First-principles data

r2SCAN+rVV10//rev-vdW-DF2 run on MoOCl4 adsorbed on the Si-terminated Mo3Si(110) surface pre-covered by 7.4 Cl nm⁻², slab cell with a surface area of 1.35 nm² (remark: the same calculation in rev-vdW-DF2 missed its lab check on clean surfaces; the layer rearranges into a higher form than its reference, and a lower one may exist; it binds differently on the clean surface) finished: adsorption energy penalty vs. the clean surface (positive = weaker binding) = 2.29 eV
RPBE//rev-vdW-DF2 run on CH2CCH2 on CH3C-precovered Ir(111) (6.2 CH3C/nm²), slab cell with a surface area of 1.61 nm² (remark: the same calculation in rev-vdW-DF2 missed its lab check on clean surfaces; the clean surface's cell may differ in width) finished: adsorption energy penalty vs. the clean surface (positive = weaker binding) = 1.40 eV
r2SCAN+rVV10//rev-vdW-DF2 run on SiHCl2 on Co/Si-terminated CoSi(100) with 0.6 iPr-dad nm⁻² preadsorbed, 1.56 nm² cell, iPr-dad: 1,4-diisopropyl-1,4-diazabutadiene (remark: the same calculation in rev-vdW-DF2 missed its lab check on clean surfaces; the slab's lower magnetic state isn't used; the clean surface's cell may differ in width) finished: adsorption energy penalty vs. the clean surface (positive = weaker binding) = -0.18 eV
optB88-vdW//rev-vdW-DF2 run on HI adsorbed on Ru(0001) precovered with 2.0 CH2CHCHCH2 per nm², 1.02 nm² cell (remark: the same calculation in rev-vdW-DF2 missed its lab check on clean surfaces; an adsorbed state may be short-lived) finished: adsorption energy penalty vs. the clean surface (positive = weaker binding) = 0.07 eV
rev-vdW-DF2 run on MoCl5 on Si-terminated tetragonal MoSi2(112) in the presence of preadsorbed iodine (5.6 × 10¹⁴ atoms/cm²), slab cell with a surface area of 1.24 nm² (remark: this method missed its lab check on clean surfaces; the surface itself rearranges; the layer rearranges into a higher form than its reference, and a lower one may exist; an adsorbed state may be short-lived; the search may have missed a lower arrangement of the layer; it binds differently on the clean surface) finished: adsorption energy penalty vs. the clean surface (positive = weaker binding) = 2.37 eV
RPBE//rev-vdW-DF2 run on MoO2Cl2 on CO-precovered Mo(321) (7.2 CO/nm²), slab cell with a surface area of 1.11 nm² (remark: the same calculation in rev-vdW-DF2 missed its lab check on clean surfaces; the layer rearranges into a higher form than its reference, and a lower one may exist; it may split as it lands; an adsorbed state may be short-lived) finished: adsorption energy penalty vs. the clean surface (positive = weaker binding) = 1.70 eV
optB88-vdW//rev-vdW-DF2 run on H2 adsorbed on a (211) rhodium surface already carrying 2.2 ethylcyclopentadienyl ligands per square nanometer, slab cell with a surface area of 1.78 nm² (remark: the same calculation in rev-vdW-DF2 missed its lab check on clean surfaces; it may split as it lands; the search may have missed a lower arrangement of the layer; the clean surface's cell may differ in width; it binds differently on the clean surface) finished: adsorption energy penalty vs. the clean surface (positive = weaker binding) = 0.38 eV
RPBE//rev-vdW-DF2 run on SiH3SiHSiH3 adsorbed on the Si-terminated NbSi2(10-12) surface precovered with 13.7 Si atoms/nm², slab cell with a surface area of 1.53 nm² (remark: the same calculation in rev-vdW-DF2 missed its lab check on clean surfaces; an adsorbed state may be short-lived; the layer has a lower arrangement that the search missed) finished: adsorption energy penalty vs. the clean surface (positive = weaker binding) = 0.48 eV
rev-vdW-DF2 run on Cu(Me-amd) adsorbed on Al-terminated θ-CuAl2(001) precovered with 2.7 CH3CH(CH2)CH3 per nm², 1.46 nm² cell, Me-amd: N,N'-dimethylacetamidinate (remark: this method missed its lab check on clean surfaces; the surface itself rearranges; an adsorbed state may be short-lived; the search may have missed a lower arrangement of the layer) finished: adsorption energy penalty vs. the clean surface (positive = weaker binding) = 0.01 eV
RPBE//rev-vdW-DF2 run on SiHCl3 on Ru/Si-terminated CsCl-type RuSi(110) precovered with 14.4 Si atoms per square nanometre, slab cell with a surface area of 0.97 nm² (remark: the same calculation in rev-vdW-DF2 missed its lab check on clean surfaces; an adsorbed state may be short-lived; it may split as it lands; it binds differently on the clean surface) finished: adsorption energy penalty vs. the clean surface (positive = weaker binding) = -0.31 eV
optB88-vdW//rev-vdW-DF2 run on Si2Cl6 at Ni-terminated Ni2Si(100) (δ phase, b < a < c axis convention) precovered by 3.8 CO per nm², slab cell with a surface area of 1.05 nm² (remark: the same calculation in rev-vdW-DF2 missed its lab check on clean surfaces; it binds differently on the clean surface) finished: adsorption energy penalty vs. the clean surface (positive = weaker binding) = 0.29 eV
optB88-vdW//rev-vdW-DF2 run on AlI3 adsorbate on Al/Ni-terminated NiAl(110) with a preadsorbed iPr-amd density of 1.2 nm⁻², 1.64 nm² cell, iPr-amd: N,N'-diisopropylacetamidinate (remark: the same calculation in rev-vdW-DF2 missed its lab check on clean surfaces; a bond is so stretched that an adsorbate may be little more than its pieces; an adsorbed state may be short-lived; it may split as it lands; the clean surface's cell may differ in width) finished: adsorption energy penalty vs. the clean surface (positive = weaker binding) = 0.25 eV